Calculated properties

Formula, Symmetry, Case, Method, Result
Zn2SrBa, "P4/mmm, tetragonal", -, r²SCAN, mean Bader charge (Ba) 1.01 e; mean Bader charge (Sr) 1.25 e; mean Bader charge (Zn) -1.13 e
Ni2CrSi3, "Pmc21, orthorhombic", -, r²SCAN, interband ε2 (0.5 eV) 16; interband ε2 (0.75 eV) 9.7; interband ε2 (1 eV) 13; interband ε2 (1.25 eV) 24; interband ε2 (1.5 eV) 20; interband ε2 (2 eV) 17
Ti4V2Si3C3, C2/c, -, r²SCAN, plasma frequency 3.59 eV; rms Fermi velocity 3.79 ×10⁵ m/s; resistivity times mean free path 15.6 ×10⁻¹⁶ Ω m²; lowest plasma frequency 2.60 eV; highest plasma frequency 4.03 eV; resistivity times mean free path along best axis 12.9 ×10⁻¹⁶ Ω m²
Nb3ScSe6, "P63/mcm, hexagonal", -, r²SCAN, nearest neighbours (Nb–Se) 2.61 Å; nearest neighbours (Sc–Se) 2.67 Å
wadsleyite-type manganese orthogermanate, -, -, r2SCAN+U, nearest neighbours (Ge–O) 1.76 Å; nearest neighbours (Mn–O) 2.13 Å
Zn9Ir2Ca, "I41/amd, tetragonal", -, r²SCAN, mean Bader charge (Ca) 1.43 e; mean Bader charge (Ir) -1.25 e; mean Bader charge (Zn) 0.12 e
La8P4S3, "C2/m, monoclinic", -, r2SCAN+rVV10, volume 28.1 Å³ per atom
Na2RbTe2, "P21/m, monoclinic", -, r2SCAN+rVV10, interband ε2 (0.5 eV) 0.06; interband ε2 (0.75 eV) 0.07; interband ε2 (1 eV) 0.08; interband ε2 (1.25 eV) 0.08; interband ε2 (1.5 eV) 0.09; interband ε2 (2 eV) 0.15
Ag2SrTeO6, "P21/c, monoclinic", -, HSE, calculated band gap 1.67 eV
NbNaO2F2, "P21/c, monoclinic", -, r²SCAN, formation energy -3.09 eV per atom
Ga2InNaCl8, "P-3, trigonal", -, r2SCAN+rVV10 shifted to the HSE06 gap, onset of direct absorption at 1 per μm 5.74 eV; calculated onset above band gap 0.21 eV; onset of direct absorption at 10 per μm 5.74 eV; direct absorption at 589 nm 0.00 per μm; efficiency of an ideal solar cell 0.5 μm thick by direct absorption 0.0 %
PtIrY2C, "P4/mmm, tetragonal", Ir-193 Moessbauer spectrometry, r²SCAN, isomer shift against Ir metal (Ir) 1.56 mm/s
ZrCuBiS4, "Imma, orthorhombic", -, r²SCAN, bulk modulus 71 GPa
CdSb2, "I4122, tetragonal", -, r2SCAN+rVV10, electron mass (in the ab plane) 0.21 m_e; electron mass (along c) 0.088 m_e
Zn2Rh4TiHf, "P4/mmm, tetragonal", -, r²SCAN, field gradient Vzz (Hf) 0.50 ×10²¹ V/m²; field gradient's asymmetry (Hf) 0.00; quadrupole coupling size (Hf) 40.7 MHz; highest NQR line (Hf) 8.73 MHz; field gradient Vzz (Ti) -0.10 ×10²¹ V/m²; field gradient's asymmetry (Ti) 0.00
Cu2MgSr2, "Immm, orthorhombic", -, r²SCAN, elastic constant (C11) 52.4 GPa; elastic constant (C12) 26.4 GPa; elastic constant (C13) 28.6 GPa; elastic constant (C22) 52.6 GPa; elastic constant (C23) 18.6 GPa; elastic constant (C33) 48.9 GPa